Computed values

compound & system & functional & remark & minimum pseudocubic lattice parameter [Å] & middle pseudocubic lattice parameter [Å] & longest pseudocubic lattice parameter [Å] \\
\hline
P42/nmc-phase HfO$_2$ with 6.25% Y cation substitution, charge-compensated by vacancies on 1.56% of O sites, plus uncompensated vacancies on another 3.12% of O sites & 0 GPa, Hf$_{30}$Y$_2$O$_{61}$ quasirandom supercell, single configuration & HSE06 & not checked against measurements; the tetragonal cell is distorted, and is tetragonal only on average & 5.077 & 5.079 & 5.166 \\
tetragonal (P42/nmc) ZrO2 with Lu on 6.25% of the cation sites and compensating vacancies on 1.56% of the O sites & stress-free, one quasi-random Zr30Lu2O63 cell & LDA & not checked against measurements & 5.040 & 5.045 & 5.093 \\
tetragonal (P42/nmc) Hf$_{0.75}$Zr$_{0.25}$O$_2$:Sr with Sr at a cation-site fraction of 3.12% and compensating V_O at an O-site fraction of 1.56% & 0 GPa, Hf$_{23}$Zr$_8$SrO$_{63}$ quasirandom supercell, single configuration & r2SCAN+rVV10 & not checked against measurements; the tetragonal cell is distorted, and is tetragonal only on average & 5.093 & 5.101 & 5.134 \\
centrosymmetric orthorhombic (Pbcn) HfO$_2$ with In dopants on 12.5% of the metal sites and dopant-compensating vacancies on 3.12% of the O sites & 0 GPa, Hf$_{28}$In$_4$O$_{62}$ quasirandom supercell, single configuration & PBEsol & not checked against measurements & 4.932 & 5.216 & 5.692 \\
HfO$_2$:Zr (space group P42/nmc, 25 at.% Zr on a cation basis, dopants successively filling neighboring cation planes ⊥ the polar phase's a axis) & unstrained Hf$_{24}$Zr$_8$O$_{64}$ supercell & r2SCAN & - & 5.066 & 5.066 & 5.207 \\
Y,Nb co-doped antipolar orthorhombic Pbca HfO$_2$ with 3.12% Y and 3.12% Nb on the cation sites & 0 GPa, Hf$_{30}$YNbO$_{64}$ quasirandom supercell, single configuration & PBEsol & not checked against measurements & 4.996 & 5.051 & 5.221 \\
antipolar Pbca-HfO$_2$ with 3.12% of the host cations replaced by cerium & 0 GPa, Hf$_{31}$CeO$_{64}$ quasirandom supercell, single configuration & PBEsol & - & 5.006 & 5.059 & 5.227 \\
monoclinic (P21/c) ZrO2 with Sb on 6.25% of the cation sites and compensating vacancies on 1.56% of the O sites & stress-free, one quasi-random Zr30Sb2O63 cell & r2SCAN & not checked against measurements & 5.165 & 5.250 & 5.342 \\
(Sc, Ta)-codoped t-ZrO$_2$ (P42/nmc) with dopants on 6.25% and 6.25% of cation sites, respectively & 0 GPa, Zr$_{28}$Sc$_2$Ta$_2$O$_{64}$ quasirandom supercell, single configuration & HSE06 & not checked against measurements & 5.066 & 5.067 & 5.203 \\
monoclinic P21/c HfO$_2$ doped with 12.5% Ce on the cation sites & coherent with the (111) plane of the polar phase at +2% biaxial strain, in its own most stable orientation, one SQS supercell (Hf$_{28}$Ce$_4$O$_{64}$) & LDA & not checked against measurements & 4.956 & 5.085 & 5.304 \\
Pb-doped m-HfO$_2$ (P21/c), 6.25 cat% Pb, with 3.12% compensating O vacancies & 0 GPa, Hf$_{30}$Pb$_2$O$_{62}$ quasirandom supercell, single configuration & r2SCAN & not checked against measurements & 5.119 & 5.179 & 5.329 \\
polar orthorhombic (Pca21) ZrO2 with Ge on 6.25% of the cation sites & clamped to the polar phase's (001) plane at -3% biaxial strain, in its own lowest orientation, one quasi-random Zr30Ge2O64 cell & LDA & not checked against measurements & 4.848 & 5.071 & 5.277 \\
antipolar orthorhombic (Pbca) HfO2 with Mg on 9.38% of the cation sites and compensating vacancies on 4.69% of the O sites & stress-free, one quasi-random Hf29Mg3O61 cell & LDA & not checked against measurements & 4.963 & 5.037 & 5.124 \\
tetragonal (P42/nmc) HfO2 with Ce on 6.25% of the cation sites, with the dopants filling adjacent cation planes in turn, normal to the polar phase's b axis & stress-free, Hf30Ce2O64 cell & r2SCAN+rVV10 & - & 5.070 & 5.072 & 5.195 \\
Ca-doped m-HfO$_2$ (P21/c), 3.12 cat% Ca, with 1.56% compensating O vacancies & coherent with the (111) plane of the polar phase at 0% biaxial strain, in its own most stable orientation, one SQS supercell (Hf$_{31}$CaO$_{63}$) & PBEsol & not checked against measurements; the monoclinic phase is strongly distorted & 5.055 & 5.160 & 5.392 \\
Lu/Ta co-doped orthorhombic Pbcn HfO$_2$ with 12.5% Lu and 12.5% Ta on the cation sites & 0 GPa, Hf$_{24}$Lu$_4$Ta$_4$O$_{64}$ quasirandom supercell, single configuration & r2SCAN & not checked against measurements & 4.910 & 5.232 & 5.752 \\